We ran DFT-PBE on the silver scandium oxide AgScO$_2$ in P6$_3$/mmc, #194 and found that its E$_{form}$ is -2.27 eV/atom. When Nd$_2$(OH)$_6$·3H$_2$O in Pmn2$_1$, #31 is calculated with r2SCAN+rVV10, the E$_{form}$ is -1.66 eV/atom.